Crystal & Symmetry & Functional & Result \\
\hline
CsCO & I4/mmm & r²SCAN shifted to the HSE06 gap & ordinary refractive index at 589 nm 1.71; n (E ∥ c, λ = 589 nm) 2.04 \\
KBeVSe3 & No. 63 & r²SCAN shifted to the HSE06 gap & refractive index in the long-wavelength limit 2.68; high-frequency dielectric constant 7.18; n at 589 nm 2.31; zero-frequency electronic birefringence Δn(0) 0.766; birefringence Δn at 589 nm 0.727; direct absorption edge (α = 1 μm⁻¹) 1.28 eV \\
NaGdCoWO6 & P21 & r²SCAN+U & electron m* (∥ b) 4.3 m_e; m_e*[100] 12 m_e \\
MgInAlS4 & No. 82 & r2SCAN & 16 component of the elastic stiffness tensor in Voigt notation 0.9 GPa \\
BaPbI4 & No. 12 & r²SCAN+rVV10 & main component V_zz of the EFG tensor at Ba 3.70 ×10²¹ V/m²; η of the EFG at Ba 0.71; modulus of the barium nuclear quadrupole coupling e²Qq/h 21.1 MHz; highest zero-field quadrupole resonance frequency of the Ba nuclei 11.4 MHz; main component V_zz of the EFG tensor at Pb 4.64 ×10²¹ V/m²; η of the EFG at Pb 0.86 \\
BaCuMgTe3 & No. 63 & r²SCAN+rVV10 & 5p-projected electron count per Ba site in the occupied bands 6.0; centroid of the occupied Ba 5p PDOS (E_F = 0) -13.17 eV; 3d-projected electron count per Cu site in the occupied bands 9.8; centroid of the occupied Cu 3d PDOS (E_F = 0) -2.37 eV; 5s-projected electron count per Te site in the occupied bands 1.9; centroid of the occupied Te 5s PDOS (E_F = 0) -10.58 eV \\
Ti3RhC & No. 63 & r2SCAN & interband part of Im ε(ω) at a photon energy of 0.5 eV 54; interband part of Im ε(ω) at a photon energy of 0.75 eV 50; interband part of Im ε(ω) at a photon energy of 1 eV 42; interband part of Im ε(ω) at a photon energy of 1.25 eV 38; interband part of Im ε(ω) at a photon energy of 1.5 eV 31; interband part of Im ε(ω) at a photon energy of 2 eV 21 \\
H2TeO4 & No. 14 & HSE06 & calculated E_g^dir 3.84 eV; calculated E_g (with SOC) 3.84 eV; calculated min. direct gap (incl. SOC) 3.84 eV \\
defect chalcopyrite ZnGa2S4 & - & r2SCAN & hole effective mass in the ab plane 1.0 m_e; m*_h,∥c 1.0 m_e \\
TlHg3F7 & No. 12 & r²SCAN shifted to the HSE06 gap & refractive index n for 589 nm light polarised at 30° to the c axis 1.91; index of refraction at 55° to the a-axis for a wavelength of 589 nm 1.93; refractive index n_b at 589 nm 1.95 \\
La6BiP2Te3 & No. 12 & r²SCAN+rVV10 & mean La Bader volume 24.1 Å3; mean Bi Bader volume 43.2 Å3; mean P Bader volume 34.1 Å3; mean Te Bader volume 43.0 Å3 \\
La3Fe2P2N3 & No. 139 & HSE06 & calculated energy gap 0.00 eV \\
Y2FeNiAl4 & No. 38 & r2SCAN & 4d-projected electron count per Y site in the occupied bands 2.2; centroid of the occupied Y 4d PDOS (E_F = 0) -2.11 eV; 3d-projected electron count per Fe site in the occupied bands 6.8; centroid of the occupied Fe 3d PDOS (E_F = 0) -2.21 eV; 3d-projected electron count per Ni site in the occupied bands 8.9; centroid of the occupied Ni 3d PDOS (E_F = 0) -2.12 eV \\
ZrTa5Nb6 & No. 71 & r2SCAN & R(450 nm) 48 %; R(550 nm) 43 %; R(633 nm) 56 %; R(650 nm) 60 % \\
Cu3Cr3Te8 & No. 166 & r2SCAN & calculated E_g (with SOC) 0.00 eV \\
Mg14MnFeO16 & No. 47 & r²SCAN+U & volume 9.5 Å^3/atom \\